Computed values

crystal; system; theory; remark; result
Mo(110) (clean surface); ordered monolayer of the phosphonic acid C10H6F17O3P (R-PO(OH)2 → RPO3H* + ½ H2, R = 1H,1H,2H,2H-perfluorodecyl), grafting density 2.38 molecules/nm², 1 per simulation cell; BEEF-vdW on rev-vdW-DF2 geometries; not checked against measurements; "reaction energy per molecule (from the uncoated surface and the gas, negative if favourable) -3.08 eV; work function of the uncoated surface 4.80 eV"
gas-phase reaction cyclo[C(CH2CH3)CH2CH2CH2CH2CH] → cyclo[C(CH2)CH2CH2CH2CH2CH] + CH3; -; ωB97M-V//PBE0-D3(BJ); -; reaction enthalpy at 298 K 317.3 kJ/mol
monoclinic HfO2; Co interstitial, charge 0, spin 1/2, about C1 symmetry, nucleus: O with 1 Co at 2.01 Å and 3 Hf at 2.12 to 2.16 Å, 2.01 Å from the atom with the most spin; PBEsol on HSE06 geometries; -; "isotropic ¹⁷O hyperfine coupling a -5.18 MHz; axial ¹⁷O hyperfine coupling b (A∥ = a + 2b) -2.29 MHz; quadrupole coupling eQVzz/h of ¹⁷O -1.94 MHz; net spin on the atom (in its Voronoi cell) 0.007 electrons"
gaseous WCp(CO)2⁺; singlet, cation of: dicarbonyl(cyclopentadienyl)tungsten; r²SCAN-D4//ωB97X-D3(BJ); a ground state's spin is unsure; "electronic energy of the triplet relative to the singlet 0.02 eV; electronic energy of the quintet relative to the singlet 0.45 eV"